First-principles data

compound & method & remark & result \\
\hline
Fe-B-Ta glass (35 at.% B and 5 at.% Ta, balance Fe) & r²SCAN & a learned potential made the glass & gravimetric density 7.897 g/cm3; mean bond distance 2.403 angstrom; formation energy -0.0647 eV per atom \\
amorphous As41Sb11Ge9Te39 & r²SCAN & a learned potential made the glass & low-frequency dielectric constant 26.8 \\
amorphous Si85B15 oxynitride with 35% N & r2SCAN with HSE06's shift & a learned potential made the glass & calculated Tauc band gap 5.18 eV; index of refraction (n) for 633 nm light 1.672 \\
amorphous Ge$_{3}$As$_{2}$Sb$_{2}$Te$_{3}$ & r²SCAN & a learned potential made the glass & low-frequency dielectric constant 32.9 \\
amorphous C95B5 at 2.781 g/cm³ & r2SCAN+rVV10 & a learned potential made the glass & E-modulus 509 GPa; CN_avg 3.50; mean bond distance 1.512 angstrom; formation energy 0.620 eV per atom; P 2.2 GPa \\
amorphous As-Te-Sn-Sb (33 at.% Te, 10 at.% Sn and 7 at.% Sb, balance As) & r2SCAN+rVV10 & a learned potential made the glass & gravimetric density 5.560 g/cm3; E-modulus 27.1 GPa; CN_avg 2.84; mean bond distance 2.693 angstrom; formation energy 0.0582 eV per atom \\
amorphous Fe59B35Ga6 & r²SCAN & a learned potential made the glass & gravimetric density 7.018 g/cm3; CN_avg 11.6; mean bond distance 2.378 angstrom; formation energy -0.0206 eV per atom \\
amorphous Si22Sb12Se39Te27 & r2SCAN with HSE06's shift & a learned potential made the glass & index of refraction (n) for 1550 nm light 2.852 \\
amorphous AgSb$_{4}$Se$_{5}$ & r2SCAN with HSE06's shift & a learned potential made the glass; this method failed a lab check: Tauc gap, between like materials & calculated Tauc band gap 0.884 eV \\
amorphous magnesium silicon aluminum titanium oxide (Mg$_{0.36}$Si$_{0.3}$Al$_{0.29}$Ti$_{0.05}$O$_{1.495}$) & HSE06 & a learned potential made the glass & calculated E$_{g}$ including tail states 5.02 eV \\
Zr0.5Hf0.3La0.2O1.502N0.265 glass & r2SCAN with HSE06's shift & a learned potential made the glass & calculated Tauc band gap 3.99 eV; index of refraction (n) for 633 nm light 2.230 \\
amorphous S-Ge-As (22 at.% Ge and 19 at.% As, balance S) & a learned potential & - & specific mass 2.836 g/cm3; number density n 34.77 atoms/nm³; ⟨CN⟩ 2.633 \\